Relaxed structures from a DFT study of O substituting for N at the Σ5 (310)[001] symmetric tilt grain boundary in rock-salt TiN

They can include metastable forms and reference structures, such as a clean host or a free molecule. Learned potentials proposed many of the starting structures, and made any amorphous part.

A slab (N75OTi76), relaxed in r2SCAN with the first 16 atoms held:
152
Lattice="4.2322 6.6917 0 -4.2322 6.6917 0 0 0 38.44" pbc="T T F"
N 0.003 0.915 18.042
N 0.003 7.607 18.042
Ti -2.112 7.458 18.194
Ti 2.12 7.458 18.194
Ti 0.003 2.938 18.519
Ti 0.003 9.629 18.519
N -2.112 9.674 18.563
N 2.12 9.674 18.563
Ti 0.003 6.246 19.917
N -2.112 6.303 19.872
N 2.12 6.303 19.872
Ti 0.003 12.938 19.917
Ti -2.112 4.098 20.27
Ti 2.12 4.098 20.27
N 0.003 4.231 20.405
N 0.003 10.923 20.405
N -2.112 7.2 6.503
N 2.12 7.2 6.503
Ti 0.004 0.569 6.669
Ti 0.004 7.261 6.669
N 0.004 2.411 7.16
N 0.004 9.103 7.16
Ti -2.112 9.062 7.354
Ti 2.12 9.062 7.354
N -2.112 4.344 7.852
N 2.12 4.344 7.852
Ti 0.004 4.263 7.984
Ti 0.004 10.954 7.984
Ti -2.112 6.263 8.376
Ti 2.12 6.263 8.377
N 0.004 6.373 8.446
N 0.004 13.064 8.446
Ti 0.004 1.683 9.227
N -2.112 8.384 9.197
Ti 0.004 8.374 9.227
N 2.12 8.383 9.197
N 0.004 3.706 9.877
N 0.004 10.398 9.877
Ti -2.112 3.73 9.96
Ti 2.12 3.73 9.96
N -2.112 5.726 10.499
N 2.12 5.726 10.499
Ti 0.004 5.754 10.461
Ti 0.004 12.445 10.461
N 0.004 1.023 11.226
Ti -2.112 7.7 11.182
N 0.004 7.715 11.226
Ti 2.12 7.7 11.182
Ti 0.004 3.046 11.861
N -2.112 9.719 11.892
Ti 0.004 9.737 11.861
N 2.12 9.719 11.892
Ti -2.112 5.041 12.545
N 0.004 5.045 12.533
Ti 2.12 5.041 12.545
N 0.004 11.736 12.533
Ti 0.004 0.347 13.23
Ti 0.004 7.039 13.23
N -2.112 7.064 13.181
N 2.12 7.064 13.181
N 0.004 2.36 13.887
Ti -2.112 9.078 13.857
N 0.004 9.052 13.887
Ti 2.12 9.078 13.857
Ti 0.004 4.335 14.578
N -2.112 4.368 14.557
N 2.12 4.368 14.557
Ti 0.004 11.027 14.578
Ti -2.112 6.408 15.169
N 0.004 6.385 15.193
Ti 2.12 6.408 15.17
N 0.004 13.077 15.193
Ti 0.004 1.7 15.905
N -2.112 8.386 15.917
Ti 0.004 8.392 15.905
N 2.12 8.386 15.917
Ti -2.113 3.707 16.633
N 0.003 3.699 16.631
Ti 2.12 3.707 16.633
N 0.004 10.391 16.632
N -2.113 5.725 17.109
N 2.12 5.725 17.109
Ti 0.004 5.761 17.064
Ti 0.004 12.452 17.063
N -2.113 9.034 21.327
N 2.119 9.036 21.326
Ti 0.005 2.382 21.377
Ti 0.001 9.074 21.377
N 0.004 0.322 21.802
Ti -2.113 7.024 21.803
N 0.002 7.013 21.802
Ti 2.119 7.025 21.809
N -2.113 5.008 22.518
Ti 0 5.012 22.53
N 2.119 5.006 22.517
Ti 0.005 11.704 22.53
N 0.002 3.006 23.244
N 0.003 9.698 23.244
Ti -2.113 9.721 23.27
Ti 2.119 9.717 23.268
Ti 0.001 0.956 23.858
Ti 0.004 7.647 23.858
N -2.113 7.679 23.881
N 2.119 7.68 23.881
Ti -2.114 5.698 24.585
N 0.002 5.671 24.55
Ti 2.119 5.7 24.572
N 0.003 12.363 24.55
Ti 0.002 3.656 25.205
Ti 0.002 10.348 25.205
N -2.114 3.685 25.254
N 2.118 3.685 25.254
N 0.001 1.665 25.904
Ti -2.114 8.353 25.897
N 0.003 8.357 25.904
Ti 2.118 8.356 25.889
N -2.114 6.337 26.547
N 2.118 6.336 26.541
Ti 0.004 6.362 26.574
Ti 0 13.053 26.574
Ti -2.114 4.316 27.249
N 0.002 4.336 27.214
Ti 2.118 4.316 27.246
N 0.002 11.027 27.214
N -2.114 9.029 27.93
N 2.118 9.03 27.931
Ti 0.016 2.369 27.976
Ti -0.012 9.061 27.976
Ti -2.114 7.03 28.455
Ti 2.118 7.027 28.483
N 0.002 0.326 28.564
N 0.002 7.018 28.564
N -2.114 5.008 29.247
Ti -0.017 4.991 29.223
N 2.118 4.995 29.239
Ti 0.021 11.683 29.223
N 0.008 2.979 29.99
Ti 2.118 9.61 30.033
Ti -2.115 9.678 29.985
N -0.004 9.671 29.99
Ti -0.085 0.889 30.456
Ti 0.088 7.58 30.456
O -2.114 7.673 30.553
N 2.118 7.657 30.589
Ti -2.114 5.633 31.115
Ti 2.118 5.678 31.095
N -0.004 5.741 31.294
N 0.007 12.433 31.294
Ti 0.038 3.876 31.764
Ti -0.035 10.567 31.764
N -2.115 3.84 31.92
N 2.117 3.79 31.943
